Calculated properties

The reaction OH(surface) + 1/2 F2(g) → F(surface) + 1/2 O2(g) + 1/2 H2(g) on OH-covered m-ZrO2(-111) with 4.5 nm⁻² bridge-bonded OH, after one-for-one F-for-OH exchange of 1.5 OH nm⁻² (1.33 nm² supercell) was studied in r2SCAN+rVV10 (remark: not checked against measurements), where its mean reaction energy (from zero up to this coverage) equals -0.89 eV.
Within r2SCAN+rVV10, the reaction 1/2 Cl2(g) → Cl(surface) on Cl/Pt(111) with 15.0 Cl atoms nm⁻² adsorbed on the originally clean surface (0.80 nm² supercell) (remark: this method missed its lab check; a rebuilt layer, which a real surface needn't reach; r2SCAN+rVV10's magnetism here may be an artefact) is found to have a mean reaction energy (from zero up to this coverage) of -1.17 eV and a mean reaction energy (from 11.2 per nm² up to this coverage) of -0.74 eV.
Within rev-vdW-DF2//r2SCAN+rVV10, the reaction O(surface) + 2 HF(g) → 2 F(surface) + H2O(g) on fluorinated (0001) face of wurtzite-structure ZnO bearing 5.6 fluorine bridges per square nanometer, plus 2 fluorine atoms in place of each of 5.5 oxygen atoms per square nanometer (1.08 nm² supercell) (remark: not checked against measurements; the polar slab has an unscreened field) is found to have a mean reaction energy (from zero up to this coverage) of -1.46 eV and a mean reaction energy (from 3.7 per nm² up to this coverage) of -1.46 eV.
Within r2SCAN+rVV10, the reaction Br(g) → Br(surface) on initially bare RuAl(110), after adsorbing 4.0 Br per nm² (1.00 nm² cell) (remark: this method missed its lab check; r2SCAN+rVV10's magnetism here may be an artefact) is found to have a mean reaction energy (from zero up to this coverage) of -3.59 eV.
Within r2SCAN+rVV10, the reaction H(surface) + 1/2 F2(g) → F(surface) + 1/2 H2(g) on H-capped Si(100)-(2×1) dimer surface, one H per dimer atom, after F substitution of 0.8 H per square nanometre (1.18 nm² supercell) (remark: this method missed its lab check on metals) is found to have a mean reaction energy (from zero up to this coverage) of -3.84 eV.
Within rev-vdW-DF2//r2SCAN+rVV10, the reaction F(g) → F(surface) on initially bare InP(110), after adsorbing 20.4 F per nm² (1.47 nm² cell) (remark: r2SCAN+rVV10 missed its lab check on metals; a rebuilt layer, which a real surface needn't reach) is found to have a mean reaction energy (from zero up to this coverage) of -4.44 eV.
Within rev-vdW-DF2//r2SCAN+rVV10, the reaction F(g) → F(surface) on TiN(111), with a full layer of O in the places of the next N, after adsorbing 6.5 F per nm² (0.93 nm² supercell) (remark: not checked against measurements; a rebuilt layer, which a real surface needn't reach) is found to have a mean reaction energy (from zero up to this coverage) of -4.69 eV.
The reaction OH(surface) + HF(g) → F(surface) + H2O(g) on Si0.5Ge0.5(100), with OH on each dimer's Si and H on its Ge, on alternate sides of the row, after replacing 3.3 OH per nm² by F (1.23 nm² supercell) was studied in RPBE//r2SCAN+rVV10 (remark: r2SCAN+rVV10 missed its lab check on metals; one random arrangement of the alloy), where its mean reaction energy (from zero up to this coverage) equals -0.44 eV and its mean reaction energy (from 2.4 per nm² up to this coverage) equals -0.42 eV.
The reaction HBr(g) → HBr(surface, split or whole) on initially clean α-Al2O3(0001) surface after adsorption of 10.2 HBr molecules per nm² (1.37 nm² supercell) was studied in HSE06//r2SCAN+rVV10 (remark: not checked against measurements; a rebuilt layer, which a real surface needn't reach), where its mean reaction energy (from zero up to this coverage) equals -0.54 eV and its mean reaction energy (from 7.3 per nm² up to this coverage) equals 1.32 eV.
The reaction HF(g) → HF(surface, split or whole) on AlN(10-10), with one NH2 on each top Al and one H on each top N, after adsorbing 4.3 HF per nm² (0.93 nm² supercell) was studied in r2SCAN+rVV10 (remark: not checked against measurements), where its mean reaction energy (from zero up to this coverage) equals -1.76 eV and its mean reaction energy (from 2.2 per nm² up to this coverage) equals -1.66 eV.
The reaction 1/2 H2(g) → H(surface) on initially bare Pd(111), after adsorbing 3.8 H per nm² (0.79 nm² cell) was studied in RPBE//r2SCAN+rVV10 (remark: r2SCAN+rVV10 missed its lab check; its electronic state is in doubt; r2SCAN+rVV10's magnetism here may be an artefact), where its mean reaction energy (from zero up to this coverage) equals -0.36 eV and its mean reaction energy (from 1.3 per nm² up to this coverage) equals -0.37 eV.
Within rev-vdW-DF2//r2SCAN+rVV10, the reaction 1/2 F2(g) → F(surface) on F/W(110) with 7.1 F atoms nm⁻² adsorbed on the originally clean surface (0.85 nm² supercell) (remark: r2SCAN+rVV10 missed its lab check) is found to have a mean reaction energy (from zero up to this coverage) of -3.96 eV and a mean reaction energy (from 4.7 per nm² up to this coverage) of -4.06 eV.
Within RPBE//r2SCAN+rVV10, the reaction O(surface) + 2 HF(g) → 2 F(surface) + H2O(g) on initially pristine α-MoO3(010) after substitution of 2 F for each of 3.1 O atoms per nm² (1.29 nm² supercell) (remark: not checked against measurements; a rebuilt layer, which a real surface needn't reach; the slab may be too thin) is found to have a mean reaction energy (from zero up to this coverage) of -0.37 eV and a mean reaction energy (from 1.5 per nm² up to this coverage) of -0.64 eV.
Within rev-vdW-DF2//r2SCAN+rVV10, the reaction S(surface) + HF(g) + 1/2 H2(g) → F(surface) + H2S(g) on monolayer MoS2, after replacing 2.9 S per nm² by F (1.40 nm² cell) (remark: not checked against measurements) is found to have a mean reaction energy (from zero up to this coverage) of 2.13 eV and a mean reaction energy (from 1.4 per nm² up to this coverage) of 2.04 eV.
Within RPBE//r2SCAN+rVV10, the reaction H2S(g) → S(surface) + H2(g) on NiAl (110) surface, bare before adsorption, with 4.3 × 10¹⁴ S atoms/cm² adsorbed (0.92 nm² supercell) (remark: r2SCAN+rVV10 missed its lab check) is found to have a mean reaction energy (from zero up to this coverage) of -1.18 eV.
Within r2SCAN+rVV10, the reaction O(g) → O(surface) on O/Al(111) with 14.5 O atoms nm⁻² adsorbed on the originally clean surface (0.83 nm² supercell) (remark: this method missed its lab check) is found to have a mean reaction energy (from zero up to this coverage) of -7.93 eV.